Simulation summary

ScMnGe (0 0 1) surface [I4/mmm], 20.1 Å film by DFT (LDA) => density of states within about 0.2 eV of the Fermi level 0.883 states/eV per atom, spin polarisation near the Fermi level -28.40 %, largest spin moment on one atom 1.618 μB
Ti5Te4 [I4/m], (101) surface, 3.4 Å film by DFT (LDA) => density of states within about 0.2 eV of the Fermi level 1.009 states/eV per atom
Au2Sb [P63/mmc], (0001) surface, 4.3 Å film by rVV10 (remark: doubtful) => density of states within about 0.2 eV of the Fermi level 0.635 states/eV per atom
Ca3IrAl3Si2, (10-10) film, about 12 Å thick (on the ordered crystal's own axes) by v2-sregTM => density of states within about 0.2 eV of the Fermi level 0.596 states/eV per atom
V2MoAu [P4/mmm] by HISS => density of states within about 0.2 eV of the Fermi level 0.764 states/eV per atom, mean Fermi velocity 3.716 10⁵ m/s
Sr3Co2O4Cl2 (1 0 1) surface [I4/mmm], 3.8 Å film by DFT (LDA) => density of states within about 0.2 eV of the Fermi level 0.868 states/eV per atom, spin polarisation near the Fermi level -86.51 %, largest spin moment on one atom 2.352 μB
Fe4IrAl5, (110) film, about 8 Å thick, with In for the outermost Al by DFT-PBEsol => density of states within about 0.2 eV of the Fermi level 0.837 states/eV per atom, spin polarisation near the Fermi level -31.06 %, largest spin moment on one atom 2.119 μB
Rh3Cu4 (1 1 0) surface [I4/mmm], 3.8 Å film by DFT-PBEsol => density of states within about 0.2 eV of the Fermi level 1.778 states/eV per atom
ScTi2N2 [Immm], (010) surface, 8.2 Å film by DFT-r2SCAN => density of states within about 0.2 eV of the Fermi level 0.610 states/eV per atom
Sc2HfIn (1 1 0) surface [P4/mmm], 9.2 Å film by r2SCAN+SOC => density of states within about 0.2 eV of the Fermi level 1.000 states/eV per atom
BaPd2Sb2 [P4/nmm], (100) surface, 7.1 Å film by DFT-HSE06 => density of states within about 0.2 eV of the Fermi level 0.501 states/eV per atom
Sc4AgZn (1 1 0) surface [P4/mmm], 9.2 Å film by r2SCAN+rVV10 => density of states within about 0.2 eV of the Fermi level 1.239 states/eV per atom
ordered Ba2.5Ca0.5Mg2 (1 0 1) surface [P4/mmm], 16.7 Å film by DFT-PBEsol => density of states within about 0.2 eV of the Fermi level 1.183 states/eV per atom
Ti3Mo (1 1 0) surface [Imma], 9.0 Å film by SOGGA => density of states within about 0.2 eV of the Fermi level 1.498 states/eV per atom
Ta4MoCr (1 1 0) surface [P4/mmm], 6.7 Å film by r2SCAN+rVV10 => density of states within about 0.2 eV of the Fermi level 1.100 states/eV per atom
MgLaPd2Ge2, (10-10) film, about 8 Å thick (on the ordered crystal's own axes), with Pt for the outermost Pd by DFT-HSE06 => density of states within about 0.2 eV of the Fermi level 0.342 states/eV per atom